V5CuFe4 [#123] was studied in SevenNet-l3i5 (machine-learned potential) (remark: doubtful: it relaxed to a cell whose proportions differ from the given one's by over 8%), where its C44 equals 45.46 GPa, its VRH Poisson's ratio equals 0.394, its v_L (polycrystal) equals 5.445 km/s, its S-wave velocity of the polycrystalline material equals 2.273 km/s and its Θ_D (elastic) equals 332.5 K.
ordered Sc0.6In0.2Ga0.2N [#44] was studied in DFT-HSE06, where its volume per atom equals 11.3 Å³/atom.
Within DFT-HSE06, ordered Si0.5Ge0.2Sn0.3 [#44] is found to have a theoretical E_g^dir of 0.506 eV.
α-nitrogen (N) (uniaxially strained by -3.6% along [110]) was studied in PET-OMat-S+D3(BJ) (machine-learned potential), where its energy relative to the unstrained structure equals 0.570 meV atom⁻¹ and its uniaxial stress (tension positive) equals -0.239 GPa.
CsAgS3 [#15] (biaxially strained by -1% in the (001) plane) was studied in DFT-r2SCAN, where its hole conductivity effective mass (directional harmonic mean) equals 1.764 m_e, its energy relative to the unstrained structure equals 0.546 meV atom⁻¹ and its avg. in-plane stress (+ = tension) equals -0.254 GPa.
ordered Si0.5Ge0.5 [#115] (biaxially strained by +1.5% in the (100) plane) was studied in DFT-HSE06, where its theoretical E_g^dir equals 1.080 eV, its median ħω of optical transitions equals 4.516 eV, its energy relative to the unstrained structure equals 5.612 meV atom⁻¹ and its avg. in-plane stress (+ = tension) equals 2.898 GPa.
Within vdW-DF2, Nb3MoAl4 [Amm2] is found to have a density of states within about 0.4 eV of the Fermi energy of 0.723 states/eV per atom.
Mg3Lu4Al [P4/mmm] (+2.4% biaxial strain in the (001) plane) was studied in DFT-HSE06, where its density of states within about 0.2 eV of the Fermi energy equals 0.572 states/eV per atom, its energy relative to the unstrained structure equals 5.741 meV atom⁻¹ and its avg. in-plane stress (+ = tension) equals 1.557 GPa.